## Ti8W2Ir in C2/m
DFT-PBEsol results
weighted surface energy of the Wulff shape: 2.31 J/m²
fractional area of the dominant set of symmetry-equivalent faces on the Wulff polyhedron: 17.5 %
flatness of the equilibrium crystal habit: 1.01
elongation of the equilibrium morphology: 1.01
sphericity (Wulff construction): 0.96
formation energy E_f of 5 nm NPs: 0.071 eV atom⁻¹

## TiVGaN in P63mc
DFT-r2SCAN results
weighted surface energy of the Wulff shape: 1.92 J/m²
fractional area of the dominant set of symmetry-equivalent faces on the Wulff polyhedron: 46 %
flatness of the equilibrium crystal habit: 1
elongation of the equilibrium morphology: 1.47
sphericity (Wulff construction): 0.93
formation energy E_f of 5 nm NPs: -0.907 eV atom⁻¹

## Zr2NbC3 in P-3m1
DFT-r2SCAN results
weighted surface energy of the Wulff shape: 1.568 J/m²
fractional area of the dominant set of symmetry-equivalent faces on the Wulff polyhedron: 100 %
flatness of the equilibrium crystal habit: 1
elongation of the equilibrium morphology: 1
sphericity (Wulff construction): 0.81
formation energy E_f of 5 nm NPs: -0.716 eV atom⁻¹

## Hf3B4 in Immm
DFT-PBEsol results
weighted surface energy of the Wulff shape: 2.81 J/m²
fractional area of the dominant set of symmetry-equivalent faces on the Wulff polyhedron: 41.2 %
flatness of the equilibrium crystal habit: 1.32
elongation of the equilibrium morphology: 1.03
sphericity (Wulff construction): 0.92
formation energy E_f of 5 nm NPs: -0.645 eV atom⁻¹

## Ba3Ti2O7 in I4/mmm
DFT-r2SCAN results
weighted surface energy of the Wulff shape: 0.67 J/m²
fractional area of the dominant set of symmetry-equivalent faces on the Wulff polyhedron: 53 %
flatness of the equilibrium crystal habit: 2.161
elongation of the equilibrium morphology: 1
sphericity (Wulff construction): 0.80
formation energy E_f of 5 nm NPs: -3.241 eV atom⁻¹

## NbNi in Pmma
r2SCAN+rVV10 results
weighted surface energy of the Wulff shape: 2.708 J/m²
fractional area of the dominant set of symmetry-equivalent faces on the Wulff polyhedron: 21 %
flatness of the equilibrium crystal habit: 1.06
elongation of the equilibrium morphology: 1.03
sphericity (Wulff construction): 0.97
formation energy E_f of 5 nm NPs: 0.162 eV atom⁻¹

## FeCo4Ni4 in I4/mmm
DFT-r2SCAN results
weighted surface energy of the Wulff shape: 2.34 J/m²
fractional area of the dominant set of symmetry-equivalent faces on the Wulff polyhedron: 57 %
flatness of the equilibrium crystal habit: 1
elongation of the equilibrium morphology: 1.019
sphericity (Wulff construction): 0.94
formation energy E_f of 5 nm NPs: 0.184 eV atom⁻¹

## Zr8C3N4 in I4/mmm
DFT-r2SCAN results
weighted surface energy of the Wulff shape: 1.73 J/m²
flatness of the equilibrium crystal habit: 1
elongation of the equilibrium morphology: 1.02
sphericity (Wulff construction): 0.81
formation energy E_f of 5 nm NPs: -1.301 eV atom⁻¹

## La2Zn5In in Amm2
DFT-r2SCAN results
weighted surface energy of the Wulff shape: 1.056 J/m²
fractional area of the dominant set of symmetry-equivalent faces on the Wulff polyhedron: 27 %
flatness of the equilibrium crystal habit: 1.03
elongation of the equilibrium morphology: 1.03
sphericity (Wulff construction): 0.96
formation energy E_f of 5 nm NPs: -0.246 eV atom⁻¹

## ordered Mg0.5Zn0.5Te in P-4m2, face: (1 1 0)
r2SCAN+rVV10 results
weighted surface energy of the Wulff shape: 0.44 J/m²
fractional area of the dominant set of symmetry-equivalent faces on the Wulff polyhedron: 61 %
flatness of the equilibrium crystal habit: 1.04
elongation of the equilibrium morphology: 1
sphericity (Wulff construction): 0.91
formation energy E_f of 5 nm NPs: -0.649 eV atom⁻¹

## CaNb2Ir2 in I4/mmm
r2SCAN+rVV10 results
weighted surface energy of the Wulff shape: 2.11 J/m²
fractional area of the dominant set of symmetry-equivalent faces on the Wulff polyhedron: 30 %
flatness of the equilibrium crystal habit: 1.28
elongation of the equilibrium morphology: 1
sphericity (Wulff construction): 0.95
formation energy E_f of 5 nm NPs: -0.161 eV atom⁻¹

## ScHf2Sb in I-4
DFT-r2SCAN results
weighted surface energy of the Wulff shape: 1.42 J/m²
fractional area of the dominant set of symmetry-equivalent faces on the Wulff polyhedron: 34 %
flatness of the equilibrium crystal habit: 1
elongation of the equilibrium morphology: 1.11
sphericity (Wulff construction): 0.96
formation energy E_f of 5 nm NPs: -0.274 eV atom⁻¹